At the TM level, a lead-for-silicon substitution in tetragonal Y2RuFeSi2 (#115) (1 out of 8) shows an electronic DOS in a window of about ±0.4 eV centered on the Fermi energy of 0.760 states/eV per atom.
At the DFT (PBEsol) level, the tetragonal SrVCoP2(100) surface (#119) (7.6-Å-thick slab) shows an E_surf of 1.53 J/m2.
At the hybrid DFT (HSE06) level, the monoclinic InGa4P4As(010) surface (#8) (7.9-Å-thick slab) shows a mean nearest-neighbor separation of 2.368 angstrom, an extent of the slab's atomic coordinates along the surface normal of 6.557 angstrom and a smallest interatomic separation of 2.321 angstrom.
According to DFT (r2SCAN), Pd3Au8 (C2/m) has a unit cell dimension a of 9.024 angstrom, a lattice parameter b of 4.086 angstrom, a unit-cell edge length c of 10.37 angstrom, a mass per unit volume of 17.09 g/cm³, a mean nearest-neighbor separation of 2.855 angstrom and a cell angle beta (conventional cell) of 105.5 deg.
At the rVV10 level, a sulfur-for-phosphorus substitution in trigonal HgP2 (#164) (1 out of 18) shows an electronic DOS in a window of about ±0.4 eV centered on the Fermi energy of 0.190 states/eV per atom.
At the OFR2 level, Cd substituting for Pt in PtIn2 (Fm-3m) (1 in 8) shows an electronic DOS in a window of about ±0.4 eV centered on the Fermi energy of 0.409 states/eV per atom.
According to DFT (PBEsol), the orthorhombic Fe5Ni6Ge(001) surface (#71) (15.7-Å-thick slab) has a magnetization M of 1.33 μB/atom.
According to vdW-DF-cx, a chlorine-for-boron substitution (site 1 of 2) in hexagonal Ta3AlB8 (#191) (Cl doping level: 12.5%) (remark: doubtful: the average over energy may be far from the value at the Fermi level itself, and can even change the other way) has an electronic DOS in a window of about ±0.4 eV centered on the Fermi energy of 0.276 states/eV per atom.